Simulation summary

Crystal	System	Method	Remark	Result
amorphous Al₂O₃ with 7.2 OH per 100 Å² of surface	reaction [C2H3O2]* + MoO2(acac)2 → acac* + [C2H3O2]MoO2(acac)* (MoO2(acac)2 = bis(acetylacetonato)dioxomolybdenum) at a full inhibitor layer of acetic acid (bound by AcOH + OH* → C2H3O2* + H2O; 5.4 per nm²), 1.11 nm² surface unit cell	HSE06-D3(BJ)//r²SCAN+rVV10	not checked against measurements; a higher saddle may lie on the way; crowded by its periodic images; from a constrained structure, not a true saddle; one patch of a glass that a learned potential made; the reference layer relaxed to a lower form; the slab has a lower form	activation energy E_a referenced to the adsorbed state 3.34 eV
bare W(110)	reaction C8H18O3P* + H2 → OctPO3H2 + H* at a full inhibitor layer of octylphosphonic acid (bound by OctPO3H2 → PC8H18O3* + ½ H2; 5.4 per nm²), 1.48 nm² cell	rev-vdW-DF2//r²SCAN+rVV10	r2SCAN+rVV10 missed its lab check on layers' densities and losses	activation energy E_a referenced to the adsorbed state 1.07 eV; ΔE‡ relative to the separated reactants 0.97 eV; reaction energy from the separated reactants to the adsorbed products 0.93 eV; energy of the separated products relative to the separated reactants 2.56 eV; reaction energy for desorption of the gaseous product 1.63 eV
amorphous HfO2 with 6.7 OH per nm²	reaction OH* + BuSH → SBu* + H2O (BuSH = butanethiol), 1.19 nm² cell	optB88-vdW//r²SCAN+rVV10	r2SCAN+rVV10 missed its lab check on barriers; one patch of a glass that a learned potential made	activation energy E_a referenced to the adsorbed state 0.65 eV; ΔE‡ relative to the separated reactants -0.52 eV
Si₀.₅Ge₀.₅(100)-(2×1) slab with one H adsorbed on each atom of the surface dimers	reaction Ge-H* + MoOCl4 → Ge-Cl* + MoHOCl3, 1.22 nm² surface unit cell	rev-vdW-DF2//r²SCAN+rVV10	r2SCAN+rVV10 missed its lab check on barriers; an electron probably moves on adsorption; one random arrangement of the alloy	activation energy E_a referenced to the adsorbed state 0.78 eV